Within HSE06, Ga2SnSe4 (space group Cccm) is found to have a calculated least direct gap of 2.11 eV, a calculated band gap with spin-orbit coupling of 1.99 eV and a calculated least direct gap with spin-orbit coupling of 2.07 eV.
Hg3ZrO2F6 (space group P-3m1, no. 164) was studied in HSE06, where its calculated least direct gap equals 3.80 eV, its calculated band gap with spin-orbit coupling equals 3.63 eV and its calculated least direct gap with spin-orbit coupling equals 3.73 eV.
RbTl2AsBr6 (space group R-3, no. 148) was studied in HSE06, where its calculated least direct gap equals 3.88 eV, its calculated band gap with spin-orbit coupling equals 3.51 eV and its calculated least direct gap with spin-orbit coupling equals 3.75 eV.
Within HSE06, ZnCrO3 (space group C2/c, no. 15) is found to have a calculated least direct gap of 1.77 eV.
Within HSE06, K3NdAc2Se6 (space group C2/m, no. 12) (remark: 4f levels left out) is found to have a calculated least direct gap of 3.17 eV, a calculated band gap with spin-orbit coupling of 2.88 eV and a calculated least direct gap with spin-orbit coupling of 3.04 eV.
Within HSE06, Rb2NaFeO3 (space group Cmme, no. 67) is found to have a calculated least direct gap of 4.14 eV.
Within HSE06, NaRhSi2O6 (space group C2/c, no. 15) is found to have a calculated least direct gap of 3.80 eV and a calculated band gap with spin-orbit coupling of 3.78 eV.
Within HSE06, AuAlTe2 (space group Pccm) is found to have a calculated least direct gap of 1.99 eV, a calculated band gap with spin-orbit coupling of 1.37 eV and a calculated least direct gap with spin-orbit coupling of 1.80 eV.
Within HSE06, TlMgVBr6 (space group C2, no. 5) is found to have a calculated least direct gap of 2.18 eV and a calculated band gap with spin-orbit coupling of 2.01 eV.
Within HSE06, C4H2CoN2O5S (space group P21, no. 4) is found to have a calculated least direct gap of 3.34 eV.
Within HSE06, Ag3PbF7 (space group Cm, no. 8) is found to have a calculated least direct gap of 1.75 eV, a calculated band gap with spin-orbit coupling of 1.62 eV and a calculated least direct gap with spin-orbit coupling of 1.67 eV.
Within HSE06, SrTm2O4 (space group Pnma, no. 62) (remark: 4f levels left out) is found to have a calculated least direct gap of 5.39 eV.